When Rb substituting for K in K2AuBr4 (P4/mmm) (1 in 8) is calculated with HSE06 hybrid DFT, the energy of substitution is -0.05 eV.
When In substituting for Si in HfNi2Si2 (I4/mmm) (1 in 10) is calculated with HSE06 hybrid DFT (remark: doubtful: it includes the strain energy of another functional's geometry), the energy of substitution is 2.58 eV.
We ran r2SCAN+rVV10 on an Au dopant on a Pt site in PtSi4Ti2Zr (No. 6) (1 in 4) (remark: doubtful: it includes the strain energy of another functional's geometry) and found that its energy of substitution is 1.25 eV.
When a P dopant on a N site (site 1 of 4) in N3Sr2Ta (No. 15) (1 in 12) is calculated with DFT-LDA (remark: doubtful: it includes the strain energy of another functional's geometry), the energy of substitution is 1.82 eV.
We ran PET-OMAD-S (machine-learned potential) on a Nb dopant on a Ti site in Cu2Ti (No. 191) (1 in 9) and found that its energy of substitution is 0.30 eV.
We ran r2SCAN-L on a Mn dopant on a Ti site (site 2 of 2) in C4GaTi8 (No. 12) (1 in 16) (remark: doubtful: it includes the strain energy of another functional's geometry) and found that its energy of substitution is 1.58 eV.
We ran r2SCAN+rVV10 on a Be dopant on a Ga site in zinc-blende gallium antimonide (1 in 16) (remark: doubtful) and found that its energy of substitution is 0.53 eV.
We ran PET-MAD-S 1.6 (machine-learned potential) on a Zn dopant on a Mo site in CGa2Mo2 (No. 194) (1 in 16) and found that its energy of substitution is 1.33 eV.
We ran HSE06 hybrid DFT on a Pb dopant on a Mn site (4-fold site) in Mn7O12Y (No. 204) (1 in 14) (remark: not the ground state; doubtful: it includes the strain energy of another functional's geometry) and found that its energy of substitution is 2.62 eV.
We ran HSE06 hybrid DFT on In substituting for Si in Ag3SiF7 (Cm) (1 in 4) (remark: doubtful: it includes the strain energy of another functional's geometry) and found that its energy of substitution is 5.92 eV.
We ran r2SCAN meta-GGA on an Ag dopant on a Nb site in niobium monosulfide (NbS) (No. 156) (1 in 18) and found that its energy of substitution is 1.97 eV.
We ran DFT (PBEsol) on W substituting for Hf in HfRuGa5 (P4/mmm) (1 in 4) and found that its energy of substitution is 2.79 eV.
We ran r2SCAN+rVV10 on an Al dopant on a Hg site (site 1 of 2) in CuGaHg2S4 (No. 82) (1 in 8) and found that its energy of substitution is -1.20 eV.
We ran DFT (PBEsol) on a Ge dopant on an Ir site (site 1 of 2) in IrTa (No. 51) (1 in 12) and found that its energy of substitution is 0.98 eV.
We ran MACE-MPA-0 (machine-learned potential) on Ti substituting for V (next to 4 Mo, 4 Pd and 6 V) in V3Mo2Pd (P4/mmm) (1 in 12) and found that its energy of substitution is -0.58 eV.
We ran r2SCAN+rVV10 on an In dopant on a Si site in Ag2BeSiTe4 (No. 82) (1 in 4) and found that its energy of substitution is -0.30 eV.
When a Fe dopant on a Cu site in Ag2CuSe4Sn (No. 82) (1 in 4) is calculated with DFT-LDA (remark: doubtful: it includes the strain energy of another functional's geometry), the energy of substitution is 0.07 eV.
We ran HSE06 hybrid DFT on a Cu dopant on a Mg site in ordered Mg0.5Cd0.5S (No. 115) (1 in 8) and found that its energy of substitution is 3.28 eV.
When a P dopant on a C site (next to 1 Mo and 3 Si) in C5MoSi3W (No. 160) (1 in 20) is calculated with DFT (PBEsol), the energy of substitution is 0.32 eV.
When a Bi dopant on a Cu site in Br6CuMn (No. 12) (1 in 4) is calculated with rVV10, the energy of substitution is -1.55 eV.
We ran r2SCAN+D3(BJ) on a Sb dopant on a Te site (site 1 of 2) in ordered PtS0.4Se1.2Te0.4 (No. 1) (1 in 4) and found that its energy of substitution is 0.05 eV.
When a Mn dopant on a Ta site in TaZn3 (No. 123) (1 in 8) is calculated with BEEF-vdW (remark: doubtful: it includes the strain energy of another functional's geometry), the energy of substitution is 0.20 eV.
We ran PET-OMat-S (machine-learned potential) on a Pt dopant on a Rh site in CoGeMnRh (No. 216) (1 in 8) and found that its energy of substitution is 0.37 eV.
We ran DFT (PBEsol) on a Co dopant on a Pt site in AlPdPt2 (No. 127) (1 in 16) and found that its energy of substitution is 0.72 eV.